When ZnMe2 adsorbed on Si(100)-(2×1), with one Cl on each dimer atom (coverage 0.85 per nm², reacted: split into ZnCH3Cl (with Cl from the surface, unbound) and CH3 (on Si), 1 Zn-C bond opened) is calculated with rev-vdW-DF2//r²SCAN+rVV10 (remark: not checked against measurements; other products may be lower), the reactive adsorption energy relative to the gas-phase molecule (negative = exothermic) is -1.02 eV.